Ge2 Sm2 Zn1 in P4/mbm by r2SCAN => density 7.60 g/cm³, energy above competing phases 87 meV/atom, states at Fermi level 0.32 per eV per atom
Ba1 K2 Sn1 Te4 in I4̄2m by r2SCAN+rVV10 => density 4.76 g/cm³, energy above competing phases 2 meV/atom, cohesive energy 3.35 eV/atom [expt.: Ba1 K2 Sn1 Te4 (cubic): density 4.745 g/cm³ (single crystal, calculated from X-ray cell)]
Ag2BeCl6 in C2 by r2SCAN+rVV10 => density 3.72 g/cm³, cohesive energy 2.91 eV/atom, states at Fermi level 0.197 per eV per atom
Be2 Br6 Sr1 in C2/m by rev-vdW-DF2 => density 3.85 g/cm³, energy above competing phases 40 meV/atom
YIr2Be2 in I4/mmm by r2SCAN => density 10.93 g/cm³, cohesive energy 5.81 eV/atom, states at Fermi level 0.325 per eV per atom
Pd1 Po2 Tl2 in Pbam by r2SCAN+rVV10 => density 10.23 g/cm³, energy above competing phases 21 meV/atom, cohesive energy 3.06 eV/atom, states at Fermi level 0.30 per eV per atom
Cd1 La1 Li1 Sb2 in P3m1 by r2SCAN => density 5.77 g/cm³, energy above competing phases 4 meV/atom, cohesive energy 3.23 eV/atom
Al1 O4 Ta1 in P2/c by PBEsol => density 7.49 g/cm³ [expt.: Al1 O4 Ta1 (alumotantite, Pbcn): density 7.47 g/cm³]
Cs1 I1 O6 Sb4 in P6/mmm by r2SCAN+rVV10 => density 5.04 g/cm³, energy above competing phases 36 meV/atom, cohesive energy 4.01 eV/atom
B1 Cu1 Pt2 in Cmcm by r2SCAN => density 15.48 g/cm³, energy above competing phases -12 meV/atom, states at Fermi level 0.25 per eV per atom
AgAlSiTe4 in I-4 by r2SCAN => density 4.98 g/cm³, energy above competing phases 7 meV/atom, cohesive energy 3.17 eV/atom
Sc3CBi in Pm-3m by r2SCAN => density 6.21 g/cm³, states at Fermi level 0.64 per eV per atom
Rh2 Ta1 Zn1 in Fm3̄m by r2SCAN => density 12.87 g/cm³, cohesive energy 5.68 eV/atom, states at Fermi level 0.668 per eV per atom
Cl2 In1 Tl1 in Amm2 by r2SCAN+rVV10 => density 5.61 g/cm³, energy above competing phases 26 meV/atom, cohesive energy 3.01 eV/atom
C1 Cl1 Y1 in C2/m by r2SCAN+rVV10 => density 3.77 g/cm³, energy above competing phases 96 meV/atom, cohesive energy 5.92 eV/atom, states at Fermi level 0.20 per eV per atom
Ce1 H3 Ru1 in Pm3̄m by r2SCAN => density 7.77 g/cm³, energy above competing phases 59 meV/atom, cohesive energy 3.92 eV/atom, states at Fermi level 0.56 per eV per atom